Simulation summary

Task: estimate the r2SCAN+rVV10 result for a surface Rh atom (bonded to H and 9 Rh, and to B of the adsorbate; 0.1 Å above the adsorbate-free surface's top heavy atom; one of 3 alike) beside intact adsorbed BH3 on bare Rh(111) (coverage 1.01 per nm²).
Answer: Rh–H bond length 1.78 Å, d_min(Rh–Rh) 2.65 Å, largest bonded Rh–Rh distance 2.77 Å and length of the Rh-B bond to the adsorbed species 2.09 Å